Calculated properties

Formula, Space group, System, Theory, Remark, Result
Mg2Zn3Se4Te, R3m, -, r²SCANh, -, calculated Eg^dir 1.660 eV
PdPt2Sb2, R-3m, uniaxial strain ε = +2% along [1-100], HSE, -, average volume per atom 19.8 Å^3/atom
Cs2Rb2OIBr, I4mm, -, r²SCAN, -, average volume per atom 41.5 Å^3/atom
Pb4CdS4Se, R3m, -, DFT-LDA, doubtful: the gap is so narrow that the bands may be inverted, electron effective mass 0.12 mₑ
BaRuZnGe2, I-4m2, -, r²SCAN, -, calculated band gap 0.00 eV
CsScGeBr6, P312, +4.5% shear strain between [11-20] and [0001], r²SCAN, without LO-TO splitting, highest Γ-point phonon frequency 254 1/cm
Sn3PbSi2, Imm2, -, GGA-PBEsol, -, E_f 0.21 eV atom⁻¹
InGa2P2Sb, Imm2, uniaxial strain ε = -1.5% along [010], PET-OMAD-S (machine-learned potential), without LO-TO splitting, highest Γ-point phonon frequency 331 1/cm
Cu2As, Fm-3m, in the unit cell of Rh2As, HSE, -, DOS within ~0.2 eV of EF 0.303 states/eV per atom; Fermi velocity averaged over the Fermi surface 10.43 10⁵ m/s
LaAgCdP2, P3m1, -, GGA-PBEsol, without LO-TO splitting, highest Γ-point phonon frequency 282 1/cm
hexagonal WSi2, P6222, +0.8% uniaxial strain along [11-20], PET-MAD-S 1.6 (machine-learned potential), -, lowest optical phonon frequency at Γ (imaginary shown as negative) 149.1 1/cm
LaPdZnGe2, I-4m2, -, GGA-PBEsol, -, "in-plane ρλ product 20.68 10⁻¹⁶ Ω m²; ρ0λ along c 23.34 10⁻¹⁶ Ω m²; Poisson's ratio (Voigt–Reuss–Hill average) 0.304; speed of sound (longitudinal, polycrystalline) 4.563 km/s; vt (polycrystal) 2.421 km/s; Debye temperature from elastic constants 302.9 K"
TiGaN2, R3m, -, GGA-PBEsol, -, lowest optical phonon frequency at Γ (imaginary shown as negative) 89.73 1/cm
PbB2HfO6, R-3, -, DFT-LDA, -, calculated band gap 4.02 eV
Sr2IrAuC, P4/mmm, -, GGA-PBEsol, -, "elastic modulus C33 382.3 GPa; elastic modulus C44 17.26 GPa; ħω_p (directional average) 4.478 eV; bare in-plane plasma frequency ωp,ab 2.446 eV; intraband plasma frequency ωp (E ∥ c) 6.942 eV; mean ρ0 × λ over crystal directions 18.10 10⁻¹⁶ Ω m²"
NaPSe3, C2/m, -, HSE, -, length of lattice vector a 11.79 Å; b-axis length 8.185 Å; c lattice constant 6.909 Å; density 3.490 g/cm^3; ⟨dNN⟩ 2.344 Å; conventional unit cell angle β 123.8 deg